First-principles data

formula & symmetry & system & method & electronic density of states near the Fermi level (within about 0.4 eV) [states/eV per atom] \\
\hline
Ca$_3$In$_4$Ge$_2$ & P31m & neutral native Ge interstitial (Ge$_\text{i}$), 27-atom cell & LDA & 0.373 \\
Ca$_3$Cu$_2$ & P4/mbm & Sc at the Ca position (Sc$_\text{Ca}$) (6-fold site), 1 in 18 & HISS & 0.562 \\
La$_2$Pt$_3$NiGa$_4$ & P$\bar{4}$m2 & neutral native Ga interstitial (Ga$_\text{i}$), 30-atom cell & WC & 0.601 \\
CaCu$_3$S$_3$ & R$\bar{3}$ & neutral S vacancy defect (Vac$_\text{S}$), 28-atom cell & PBEsol & 0.448 \\